- ClKMgTe in P2<sub>1</sub>/c, No. 14: r2SCAN+rVV10 net spin moment 0.0 μ_B/atom
- F<sub>6</sub>S in P-3m1, No. 164: r2SCAN+rVV10 net spin moment 0.0 μ_B/atom